Simulation summary

1. Ru(0001) with 0.25 ML of adsorbed Cl: r²SCAN+rVV10 (remark: the slab's magnetism may be an artefact; the added element's arrangement is assumed) workfunction 4.89 eV
2. cubic molybdenum (Im-3m), (6 5 -1) facet, vicinal to (110), no surface reconstruction: LDA on rescaled PBEsol geometries (remark: not checked against measurements) workfunction 4.70 eV